DFT results

tetragonal Ba4 Ga1 Sn8 Tl1 Zn6 (space group I-42m, #121) | SOGGA | density of states within about 0.4 eV of the Fermi level 0.292 states/eV per atom
MoPdB2 (space group Pnma) | GGA-PBEsol | density of states within about 0.4 eV of the Fermi level 0.254 states/eV per atom
orthorhombic manganese aluminum germanide (MnAlGe) (space group Pmmn, #59), UUDD spin arrangement | r²SCAN | density of states within about 0.4 eV of the Fermi level 0.335 states/eV per atom | largest spin moment on one atom 2.974 μB [experimental value: MnAlGe (Cu2Sb type, P4/nmm): ordered moment 1.7 μB (for Mn, M(I) site)]
tetragonal Pb3 U1 (space group P4/mmm, #123) | PBEsol+SOC | density of states within about 0.4 eV of the Fermi level 1.543 states/eV per atom | largest spin moment on one atom 1.875 μB | largest orbital moment on one atom, in size 2.959 μB [experimental value: Pb3 U1 (AuCu3 type, Pm-3m): ordered moment 1.7 μB (for U, neutron diffraction or Mössbauer)]
In6PBi2Sb3 (space group Cm), +3% uniaxial strain along [001], other dimensions held | rev-vdW-DF2 | density of states within about 0.4 eV of the Fermi level 0.122 states/eV per atom
Sc2Pt8P (space group P4/mmm), at 3 GPa | N12 | density of states within about 0.4 eV of the Fermi level 0.383 states/eV per atom
Pd3Pt2Ni3 (space group R3m), no spin | DFT-LDA | density of states within about 0.4 eV of the Fermi level 1.966 states/eV per atom
monoclinic Co6 Fe1 Ga3 (space group P21/m, #11), [100] axis strained uniaxially by -1.5% | r²SCAN | density of states within about 0.4 eV of the Fermi level 0.486 states/eV per atom | spin polarisation near the Fermi level -30.87 % | largest spin moment on one atom 3.051 μB | energy relative to the unstrained cell 2.109 meV/atom | uniaxial stress, positive in tension -3.944 GPa
orthorhombic Al6 Cu1 Ir2 Pt3 (space group Cmmm, #65), in the Pt3Ni2CuAl6 lattice | r²SCAN | density of states within about 0.4 eV of the Fermi level 0.278 states/eV per atom
orthorhombic ordered Sc4As0.5P0.5Bi3 (space group Immm, #71), ε_biax = -1% in the (100) plane | BEEF-vdW | density of states within about 0.4 eV of the Fermi level 0.295 states/eV per atom | energy relative to the unstrained cell 1.914 meV/atom | mean in-plane stress, positive in tension -1.185 GPa
MnFe8Pt2Pd (space group Amm2), +2.25% shear strain between [001] and [010] | GGA-PBEsol (remark: not the ground state; doubtful: the cells may differ in a second way, such as a distortion that only some of them made, so their differences needn't come from the stated change) | density of states within about 0.4 eV of the Fermi level 1.229 states/eV per atom
orthorhombic Cr1 Rh2 Zr1 (space group Pmmm, #47) | HLE17 | density of states within about 0.4 eV of the Fermi level 0.619 states/eV per atom | largest spin moment on one atom 3.989 μB